Simulation summary

Task: estimate the binary-encounter-Bethe (BEB) theory on Hartree-Fock orbitals with an ωB97M-V threshold result for gaseous ScH(NMe2)2 (name: bis(dimethylamido)hydridoscandium) (remark: not checked against measurements).
Answer: total electron-impact ionization cross section Q_ion(50 eV) 18.7 Å², total electron-impact ionization cross section Q_ion(70 eV) 19.8 Å², total electron-impact ionization cross section Q_ion(100 eV) 19.2 Å², total electron-impact ionization cross section Q_ion(200 eV) 15.3 Å², total electron-impact ionization cross section Q_ion(500 eV) 8.98 Å² and total electron-impact ionization cross section Q_ion(1000 eV) 5.45 Å²

Q: What does binary-encounter-Bethe (BEB) theory on G0W0 levels//ωB97X-D3(BJ) give for gaseous TaI2 (name: tantalum diiodide) (remark: not checked against measurements; a ground state's spin is unsure)?
A: The total electron-impact ionization cross section Q_ion(50 eV) is 17.1 Å², the total electron-impact ionization cross section Q_ion(70 eV) is 16.7 Å², the total electron-impact ionization cross section Q_ion(100 eV) is 15.3 Å², the total electron-impact ionization cross section Q_ion(200 eV) is 11.1 Å², the total electron-impact ionization cross section Q_ion(500 eV) is 6.14 Å² and the total electron-impact ionization cross section Q_ion(1000 eV) is 3.63 Å².

Q: What does binary-encounter-Bethe (BEB) theory on G0W0 levels//ωB97X-D3(BJ) give for gaseous SiCpMe2 (name: (cyclopentadienyl)dimethylsilicon) (remark: not checked against measurements)?
A: The total electron-impact ionization cross section Q_ion(50 eV) is 22.0 Å², the total electron-impact ionization cross section Q_ion(70 eV) is 22.8 Å², the total electron-impact ionization cross section Q_ion(100 eV) is 21.7 Å², the total electron-impact ionization cross section Q_ion(200 eV) is 16.7 Å², the total electron-impact ionization cross section Q_ion(500 eV) is 9.60 Å² and the total electron-impact ionization cross section Q_ion(1000 eV) is 5.77 Å².

Q: What does binary-encounter-Bethe (BEB) theory on G0W0 levels//ωB97X-D3(BJ) give for gaseous Zr(MeCp)2Me(OMe) (name: methoxo(methyl)bis(methylcyclopentadienyl)zirconium) (remark: not checked against measurements)?
A: The total electron-impact ionization cross section Q_ion(50 eV) is 42.2 Å², the total electron-impact ionization cross section Q_ion(70 eV) is 44.2 Å², the total electron-impact ionization cross section Q_ion(100 eV) is 42.7 Å², the total electron-impact ionization cross section Q_ion(200 eV) is 33.6 Å², the total electron-impact ionization cross section Q_ion(500 eV) is 19.6 Å² and the total electron-impact ionization cross section Q_ion(1000 eV) is 11.8 Å².

Q: What does binary-encounter-Bethe (BEB) theory on G0W0 levels//ωB97X-D3(BJ) give for gaseous In(NMe3) (name: (trimethylamine)indium) (remark: not checked against measurements)?
A: The total electron-impact ionization cross section Q_ion(50 eV) is 16.9 Å², the total electron-impact ionization cross section Q_ion(70 eV) is 17.4 Å², the total electron-impact ionization cross section Q_ion(100 eV) is 16.6 Å², the total electron-impact ionization cross section Q_ion(200 eV) is 13.1 Å², the total electron-impact ionization cross section Q_ion(500 eV) is 7.73 Å² and the total electron-impact ionization cross section Q_ion(1000 eV) is 4.72 Å².

Q: What does binary-encounter-Bethe (BEB) theory on G0W0 levels//ωB97X-D3(BJ) give for gaseous GaMe(vinyl) (name: methyl(vinyl)gallium) (remark: not checked against measurements)?
A: The total electron-impact ionization cross section Q_ion(50 eV) is 11.6 Å², the total electron-impact ionization cross section Q_ion(70 eV) is 12.1 Å², the total electron-impact ionization cross section Q_ion(100 eV) is 11.7 Å², the total electron-impact ionization cross section Q_ion(200 eV) is 9.29 Å², the total electron-impact ionization cross section Q_ion(500 eV) is 5.63 Å² and the total electron-impact ionization cross section Q_ion(1000 eV) is 3.50 Å².

Task: estimate the binary-encounter-Bethe (BEB) theory on G0W0 levels//ωB97X-D3(BJ) result for gaseous AlH(NEtMe) (name: (ethylmethylamido)hydridoaluminium) (remark: not checked against measurements).
Answer: total electron-impact ionization cross section Q_ion(50 eV) 15.0 Å², total electron-impact ionization cross section Q_ion(70 eV) 15.4 Å², total electron-impact ionization cross section Q_ion(100 eV) 14.7 Å², total electron-impact ionization cross section Q_ion(200 eV) 11.3 Å², total electron-impact ionization cross section Q_ion(500 eV) 6.47 Å² and total electron-impact ionization cross section Q_ion(1000 eV) 3.89 Å²

Task: estimate the binary-encounter-Bethe (BEB) theory on G0W0 levels//ωB97X-D3(BJ) result for gaseous Al(iBu)2 (name: diisobutylaluminium) (remark: not checked against measurements).
Answer: total electron-impact ionization cross section Q_ion(50 eV) 26.9 Å², total electron-impact ionization cross section Q_ion(70 eV) 27.9 Å², total electron-impact ionization cross section Q_ion(100 eV) 26.6 Å², total electron-impact ionization cross section Q_ion(200 eV) 20.5 Å², total electron-impact ionization cross section Q_ion(500 eV) 11.8 Å² and total electron-impact ionization cross section Q_ion(1000 eV) 7.05 Å²

Q: What does binary-encounter-Bethe (BEB) theory on G0W0 levels//ωB97X-D3(BJ) give for gaseous Ni(NH2) (name: amidonickel) (remark: not checked against measurements)?
A: The total electron-impact ionization cross section Q_ion(50 eV) is 7.16 Å², the total electron-impact ionization cross section Q_ion(70 eV) is 7.74 Å², the total electron-impact ionization cross section Q_ion(100 eV) is 7.90 Å², the total electron-impact ionization cross section Q_ion(200 eV) is 7.05 Å², the total electron-impact ionization cross section Q_ion(500 eV) is 4.74 Å² and the total electron-impact ionization cross section Q_ion(1000 eV) is 3.07 Å².

Q: What does binary-encounter-Bethe (BEB) theory on G0W0 levels//ωB97X-D3(BJ) give for gaseous GeEt3 (name: triethylgermanium) (remark: not checked against measurements)?
A: The total electron-impact ionization cross section Q_ion(50 eV) is 22.0 Å², the total electron-impact ionization cross section Q_ion(70 eV) is 22.8 Å², the total electron-impact ionization cross section Q_ion(100 eV) is 21.7 Å², the total electron-impact ionization cross section Q_ion(200 eV) is 16.7 Å², the total electron-impact ionization cross section Q_ion(500 eV) is 9.54 Å² and the total electron-impact ionization cross section Q_ion(1000 eV) is 5.72 Å².

Task: estimate the binary-encounter-Bethe (BEB) theory on G0W0 levels//ωB97X-D3(BJ) result for gaseous Mo(iPrCp)2H2 (name: dihydridobis(isopropylcyclopentadienyl)molybdenum) (remark: not checked against measurements).
Answer: total electron-impact ionization cross section Q_ion(50 eV) 48.8 Å², total electron-impact ionization cross section Q_ion(70 eV) 50.7 Å², total electron-impact ionization cross section Q_ion(100 eV) 48.6 Å², total electron-impact ionization cross section Q_ion(200 eV) 37.9 Å², total electron-impact ionization cross section Q_ion(500 eV) 21.9 Å² and total electron-impact ionization cross section Q_ion(1000 eV) 13.2 Å²

Task: estimate the binary-encounter-Bethe (BEB) theory on G0W0 levels//ωB97X-D3(BJ) result for gaseous InH2 (name: indium dihydride) (remark: not checked against measurements).
Answer: total electron-impact ionization cross section Q_ion(50 eV) 5.61 Å², total electron-impact ionization cross section Q_ion(70 eV) 5.71 Å², total electron-impact ionization cross section Q_ion(100 eV) 5.45 Å², total electron-impact ionization cross section Q_ion(200 eV) 4.37 Å², total electron-impact ionization cross section Q_ion(500 eV) 2.67 Å² and total electron-impact ionization cross section Q_ion(1000 eV) 1.66 Å²

Task: estimate the binary-encounter-Bethe (BEB) theory on Hartree-Fock orbitals with an ωB97M-V threshold result for gaseous Cu(nacnac)(CNMe) (name: (N,N'-dimethyl-2,4-pentanediiminato)(methyl isocyanide)copper) (remark: not checked against measurements).
Answer: total electron-impact ionization cross section Q_ion(50 eV) 27.3 Å², total electron-impact ionization cross section Q_ion(70 eV) 29.7 Å², total electron-impact ionization cross section Q_ion(100 eV) 29.7 Å², total electron-impact ionization cross section Q_ion(200 eV) 24.8 Å², total electron-impact ionization cross section Q_ion(500 eV) 15.4 Å² and total electron-impact ionization cross section Q_ion(1000 eV) 9.55 Å²

Task: estimate the binary-encounter-Bethe (BEB) theory on G0W0 levels//ωB97X-D3(BJ) result for gaseous Co(C2H4) (name: (ethylene)cobalt) (remark: not checked against measurements; a ground state's spin is unsure; spin-contaminated).
Answer: total electron-impact ionization cross section Q_ion(50 eV) 10.1 Å², total electron-impact ionization cross section Q_ion(70 eV) 10.7 Å², total electron-impact ionization cross section Q_ion(100 eV) 10.6 Å², total electron-impact ionization cross section Q_ion(200 eV) 9.02 Å², total electron-impact ionization cross section Q_ion(500 eV) 5.75 Å² and total electron-impact ionization cross section Q_ion(1000 eV) 3.64 Å²

Q: What does binary-encounter-Bethe (BEB) theory on G0W0 levels//ωB97X-D3(BJ) give for gaseous TaCl2(NMe2) (name: dichloro(dimethylamido)tantalum) (remark: not checked against measurements; a ground state's spin is unsure; spin-contaminated)?
A: The total electron-impact ionization cross section Q_ion(50 eV) is 20.3 Å², the total electron-impact ionization cross section Q_ion(70 eV) is 21.0 Å², the total electron-impact ionization cross section Q_ion(100 eV) is 20.1 Å², the total electron-impact ionization cross section Q_ion(200 eV) is 15.6 Å², the total electron-impact ionization cross section Q_ion(500 eV) is 8.98 Å² and the total electron-impact ionization cross section Q_ion(1000 eV) is 5.40 Å².

Q: What does binary-encounter-Bethe (BEB) theory on Hartree-Fock orbitals with an ωB97M-V threshold give for gaseous MgCl(NEtMe) (name: chloro(ethylmethylamido)magnesium) (remark: not checked against measurements)?
A: The total electron-impact ionization cross section Q_ion(50 eV) is 15.5 Å², the total electron-impact ionization cross section Q_ion(70 eV) is 16.2 Å², the total electron-impact ionization cross section Q_ion(100 eV) is 15.6 Å², the total electron-impact ionization cross section Q_ion(200 eV) is 12.1 Å², the total electron-impact ionization cross section Q_ion(500 eV) is 7.01 Å² and the total electron-impact ionization cross section Q_ion(1000 eV) is 4.22 Å².

Task: estimate the binary-encounter-Bethe (BEB) theory on G0W0 levels//ωB97X-D3(BJ) result for gaseous Pt(allyl)2 (name: bis(allyl)platinum) (remark: not checked against measurements).
Answer: total electron-impact ionization cross section Q_ion(50 eV) 23.8 Å², total electron-impact ionization cross section Q_ion(70 eV) 24.7 Å², total electron-impact ionization cross section Q_ion(100 eV) 23.8 Å², total electron-impact ionization cross section Q_ion(200 eV) 18.7 Å², total electron-impact ionization cross section Q_ion(500 eV) 10.9 Å² and total electron-impact ionization cross section Q_ion(1000 eV) 6.60 Å²

Task: estimate the binary-encounter-Bethe (BEB) theory on G0W0 levels//ωB97X-D3(BJ) result for gaseous TaClBr2 (name: dibromochlorotantalum) (remark: not checked against measurements; a ground state's spin is unsure).
Answer: total electron-impact ionization cross section Q_ion(50 eV) 16.8 Å², total electron-impact ionization cross section Q_ion(70 eV) 17.0 Å², total electron-impact ionization cross section Q_ion(100 eV) 16.0 Å², total electron-impact ionization cross section Q_ion(200 eV) 12.1 Å², total electron-impact ionization cross section Q_ion(500 eV) 6.82 Å² and total electron-impact ionization cross section Q_ion(1000 eV) 4.07 Å²

Q: What does binary-encounter-Bethe (BEB) theory on Hartree-Fock orbitals with an ωB97M-V threshold give for gaseous Co(CO)(NO)(NMe3) (name: carbonyl(nitrosyl)(trimethylamine)cobalt) (remark: not checked against measurements; its ionization threshold is unsure; spin-contaminated)?
A: The total electron-impact ionization cross section Q_ion(50 eV) is 15.3 Å², the total electron-impact ionization cross section Q_ion(70 eV) is 17.3 Å², the total electron-impact ionization cross section Q_ion(100 eV) is 17.8 Å², the total electron-impact ionization cross section Q_ion(200 eV) is 15.5 Å², the total electron-impact ionization cross section Q_ion(500 eV) is 9.83 Å² and the total electron-impact ionization cross section Q_ion(1000 eV) is 6.18 Å².

Q: What does binary-encounter-Bethe (BEB) theory on G0W0 levels//ωB97X-D3(BJ) give for gaseous VCp2 (name: bis(cyclopentadienyl)vanadium) (remark: not checked against measurements)?
A: The total electron-impact ionization cross section Q_ion(50 eV) is 27.8 Å², the total electron-impact ionization cross section Q_ion(70 eV) is 29.1 Å², the total electron-impact ionization cross section Q_ion(100 eV) is 28.2 Å², the total electron-impact ionization cross section Q_ion(200 eV) is 22.3 Å², the total electron-impact ionization cross section Q_ion(500 eV) is 13.1 Å² and the total electron-impact ionization cross section Q_ion(1000 eV) is 7.99 Å².